{"formula": "Si-O bond-breaking step in the wet etch of Si(CH3)2(OH)-OSiH3 (cluster model of an organosilicate low-k dielectric) by aqueous HF2⁻ with NH4⁺", "case": "with 3 extra water molecules treated explicitly, 1 mol L⁻¹ preassembled etchant, via an associative pathway", "xc": "PBE0-D3(BJ)/SMD//B3LYP-D4", "remark": "this method missed its lab check; in ωB97M-V/SMD it lies below a neighboring minimum, so is no barrier from that side", "free energy of the second transition state (Si–O bond breaking and hydrogen transfer) with respect to the isolated reactants at 25 °C [kJ/mol]": 70.0}
{"formula": "gaseous RuBr3", "case": "name: ruthenium tribromide", "xc": "G0W0@ωB97X-D3(BJ)//ωB97X-D3(BJ)", "remark": "not checked against measurements", "binding energy of occupied level 19 counted down from the HOMO, degenerate levels counted once [eV]": 14.2, "binding energy of occupied level 20 counted down from the HOMO, degenerate levels counted once [eV]": 24.2, "binding energy of occupied level 21 counted down from the HOMO, degenerate levels counted once [eV]": 24.6}
{"formula": "TiC", "sg": "Fm-3m, #225", "case": "He_{i}, competing low-energy geometry, He_C plus the kicked-out C in an off-lattice position, He coordination: 6 Ti + 4 C, d(He–nearest ideal C site) = 0.43 Å", "xc": "r2SCAN", "He LVM energy (lowest of 3 modes, fixed host) [meV]": 42, "ħω_2 of He in the frozen host (ω_1 ≤ ω_2 ≤ ω_3) [meV]": 42, "energy of the highest of the three local vibrational modes of He in a frozen host lattice [meV]": 60}
{"formula": "Zr-segregated Cu(111)/Ti(0001) coincidence interface", "case": "1 solute per 0.66 nm², 4:3 surface unit cell match, twist angle 30°, Ti strain -0.6% and -0.6%", "xc": "RPBE", "remark": "not checked against measurements; an idealized interface, with no sites tried inside the Ti", "lowest segregation energy, referenced to a substitutional site in bulk Cu (negative values favour segregation) [eV]": -0.14}